formula, space group, case, functional, remark, result
GaN, P63mc, "Si substituting for Ga at an a-type threading edge dislocation (TED), Burgers vector 1/3⟨11-20⟩, line along [0001], glide plane (1-100), core structure: 5/7 ring, one defect per 10.4 Å of line", DFT-r2SCAN, -, "Si nearest-neighbour distance at the dislocation core (q = +1) 1.68 angstrom; Löwdin atomic charge of Si at the dislocation core (defect charge state +1) 1.48 e; lowest-energy site to core center distance (q = +1) 2.4 angstrom; excess Voronoi volume of its most stable site in the clean dislocation core, for charge state +1 -6.1 %"
Ta, Im-3m, "Si solute substituting for Ta at the screw dislocation with Burgers vector 1/2⟨111⟩, Burgers vector b = 1/2⟨111⟩, ξ = ⟨111⟩, linear defect density of 1 per 8.5 Å", DFT-PBEsol, -, "Si nearest-neighbour distance at the dislocation core 2.7 angstrom; Loewdin partial charge of the silicon atom at the dislocation core -0.31 e; distance r from the core center, most stable site 3.1 angstrom; percentage excess in Voronoi volume at its preferred site in the pristine core 0.6 %"
Nb, Im-3m, "Nb-site Si impurity at the edge dislocation (b = 1/2⟨111⟩), b = 1/2⟨111⟩, line direction ⟨112⟩, slip plane (110), defect spacing of 8.0 Å along the line", DFT-PBEsol, -, "Si nearest-neighbour distance at the dislocation core 2.55 angstrom; Loewdin partial charge of the silicon atom at the dislocation core -0.32 e; distance r from the core center, most stable site 2.1 angstrom; percentage excess in Voronoi volume at its preferred site in the pristine core -3.1 %"
Fe, Im-3m, "Si solute substituting for Fe at the screw dislocation with Burgers vector 1/2⟨111⟩, Burgers vector b = 1/2⟨111⟩, ξ = ⟨111⟩, linear defect density of 1 per 7.4 Å", RPBE, -, "Si nearest-neighbour distance at the dislocation core 2.4 angstrom; Loewdin partial charge of the silicon atom at the dislocation core -0.71 e; distance r from the core center, most stable site 1.1 angstrom; percentage excess in Voronoi volume at its preferred site in the pristine core 4.6 %"
AlN, P63mc, "Si replacing Al at a mixed edge–screw threading dislocation with an a+c Burgers vector, b = 1/3⟨11-23⟩, line direction [0001], slip plane (1-100), lowest-energy core found, one defect every 10.0 Å along the line", DFT-r2SCAN, -, "Si nearest-neighbour distance at the dislocation core (q = +1) 1.72 angstrom; Löwdin atomic charge of Si at the dislocation core (defect charge state +1) 1.46 e; lowest-energy site to core center distance (q = +1) 2.6 angstrom; excess Voronoi volume of its most stable site in the clean dislocation core, for charge state +1 1.9 %"
GaAs, F-43m, "Si substituting for Ga at the Ga core of a 30° Shockley partial, Burgers vector 1/6⟨112⟩, line along ⟨110⟩, glide plane (111), core structure: glide set, with its core atoms paired along the line, one defect per 16.0 Å of line", DFT-r2SCAN, -, "nearest-neighbour distance of Si in the bulk, charge state +1 2.4 angstrom; net charge on the silicon atom from Löwdin population analysis, for the bulk defect with total charge +1 0.38 e"
W, Im-3m, "Si solute substituting for W at the 71° mixed dislocation with Burgers vector 1/2⟨111⟩, b = 1/2⟨111⟩, line direction ⟨111⟩, slip plane (110), defect spacing of 8.2 Å along the line", DFT-PBEsol, -, bulk value of the shortest Si bond length 2.73 angstrom; Löwdin charge of Si in the bulk -0.27 e
AlAs, F-43m, "Si on As's site at the antiphase boundary on (110), after sliding sideways from the ideal structure, charge -1", DFT-r2SCAN, -, shortest interatomic distance from Si at the site adjacent to the fault plane (closest site) 2.403 angstrom; shortest interatomic distance to Si at a site far from the fault 2.4 angstrom
SiC, F-43m, "Si_C antisite at the Si core of the Lomer edge dislocation, Burgers vector 1/2⟨110⟩, line along ⟨110⟩, glide plane (001), core structure: 5/7 ring, one defect per 12.3 Å of line", DFT-r2SCAN, the crystal between the cell's cores is strongly sheared, "nearest-neighbour distance of Si in the bulk, charge state 0 2.15 angstrom; net charge on the silicon atom from Löwdin population analysis, for the bulk defect with total charge 0 -0.18 e; relaxation volume Ω_rel in the bulk for charge state 0 15.8 Å³"